Calculated properties

Crystal, Space group, Case, Method, WF [eV]
W2CoB2, P4/mbm, "(201)-oriented surface, nonmagnetic calculation", r2SCAN, 4.86
PtHg, C2/m, (510)-oriented surface, r2SCAN, 4.86
Sc3HfIrPt3BiSb3, R3m, (11-20)-oriented surface, PBEsol, 4.12
Hf2Se3, Fddd, (001)-oriented surface, r2SCAN, 4.02
Nb2Mn, P42/mnm, (001) surface, r2SCAN, 3.86
FeCoP, Pnma, (101)-oriented surface, r2SCAN, 4.51
SrTh2H6, Immm, (010)-oriented surface, r2SCAN, 1.82
LaMn2B6, Immm, (101)-oriented surface, r2SCAN, 3.33
Mn2Co4SbAs, P4/mmm, (111)-oriented surface, r2SCAN, 4.19
Ti2NbV, Fm-3m, (110)-oriented surface, r2SCAN, 4.12
ZnSn3Sb2, Pmma, (012) surface, r²SCAN+rVV10, 4.35
Zr6Co2C5N, Pmmm, (120)-oriented surface, PBEsol, 3.72
VNiGe, Pnma, "(112) surface, no spin", PBEsol, 4.80
NbMoAs2, P2_1/m, (011)-oriented surface, r2SCAN, 4.73
Zr2Nb4Fe7, R-3m, (10-17)-oriented surface, r2SCAN, 3.71
YPtSn, Pnma, (210) surface, r2SCAN, 3.66
TiV2N3, Immm, (001)-oriented surface, r2SCAN, 3.10
NbCr4C3, R-3m, (01-18)-oriented surface, r2SCAN, 4.21
FeRh3Bi12, R-3, "(11-20)-oriented surface, nonmagnetic calculation", LDA, 4.34
TaNb4Fe4Si4, I4/m, (210) surface, r2SCAN, 4.18
orthorhombic nickel monogermanide, Pnma, "(101)-oriented surface, nonmagnetic calculation", r2SCAN, 4.94
Ta6ReAu, Pm-3, (312) surface, r2SCAN, 4.06
Tc2SBr2Cl4, C2/m, (101)-oriented surface, r²SCAN+rVV10, 6.38
Zr4O, Cmce, (001)-oriented surface, r2SCAN, 4.17